At the rev-vdW-DF2//r2SCAN+rVV10 level, the reaction Cu(OH)* + Cl* → Cu vacancy + CuCl(OH)(g) at a top Cu atom (originally bonded to 4 Cl) on CuCl2(001) (1.67 nm² cell) (remark: not checked against measurements; a lower magnetic state may exist; its electronic state is in doubt) shows a desorption energy of the etching product of 3.01 eV.
At the DFT-HSE06 level, S on O's site next to interstitial O in alpha-quartz SiO2 (space group P3221) (in its lowest form at each charge) (remark: not checked against measurements) shows an ε(0/1+) − E_v of 2.36 eV, a linear pressure coefficient of ε(+1/0) − E_VBM of 33 meV/GPa and a ∂(E_CBM − ε(+1/0))/∂P of 72 meV/GPa.
At the ωB97X-D3(BJ) level, the reactant-side complex (gas-phase protolysis, Ti(CH3O)3I + CH3OH → Ti(CH3O)4 + HI) (singlet spin state) shows a r_Ti–I (bond cleaved in the reaction) of 2.68 Å, a Mayer bond order of the reaction's scissile Ti–I bond of 0.82, a r_H–O (bond cleaved in the reaction) of 0.97 Å, a Mayer bond order of the reaction's scissile H–O bond of 0.93, a distance between the Ti and O atoms that become bonded in the reaction of 2.22 Å and a Mayer bond order of the Ti–O bond formed in the reaction of 0.34.
At the DFT-r2SCAN level, vacancy-mediated migration of Mg in ZrC (zirconium(IV) carbide) (space group No. 225) (on the Zr sublattice, in a pair with one Zr vacancy) shows a Q_Bader(Mg), lowest-energy state of 1.62 e, a Mg magnetic moment in the lowest-energy configuration of 0 μB, a relaxation volume in the lowest-energy state of -3.1 Å3 and a shortest Mg-C distance in the lowest-energy state of 2.29 Å.
According to CCSD(T) with a fixed core hole on r2SCAN+rVV10 geometries, a Si atom (bonded to 2 F) of gaseous silicon difluoride (SiF2) (isolated, in vacuum) has a ΔBE(Si 2p3/2) vs. gas-phase SiH4 (reference Si bonded to 4 H) of 2.82 eV.
According to HSE06 on r2SCAN geometries, an O atom (bonded to 1 Ga and 2 Zn; to 1 Ga and 3 Zn without the defect; 2.82 Å from the defect) at an O vacancy holding two H (charge +2; as one H on metal and a hydroxyl; the missing O was bonded to 2 Ga and 1 Zn; nearest metals Zn at 1.7 Å, Ga at 1.8 Å, Ga at 3.1 Å, Ga at 3.3 Å and Ga at 3.3 Å) in amorphous gallium zinc oxide with an atomic Ga:Zn ratio of 2:1 (remark: such values missed their lab check; a learned potential made the glass; includes a lasting rearrangement of the glass) has a ¹⁷O quadrupolar coupling constant C_Q of 4.71 MHz.
According to DFT-PBEsol, the band of the Si-C stretch of CH3 bonded to Si (mixed with the wag of SiH2 bonded to C and Ge; one mode per cell) at the reacting site after the step SiH3CH3(g) → SiH2CH3* + H* (at the two atoms of one dimer (bare Ge and bare Ge)) on germanium (001) (clean, 2x1 reconstruction) (in-plane cell area of 2.6 nm²) (remark: the product may have lower forms) has an average length of the bonds undergoing the stretching vibration of 1.875 Å.
According to r2SCAN+rVV10, the isolated Co adatom on Au(111) at an A step (square microfacet) has a minimum Au distance at the step's foot of 2.54 Å, a Bader charge at the step's foot of 0.57 e and a Hirshfeld local magnetic moment magnitude at the bottom of the step of 2.15 μB.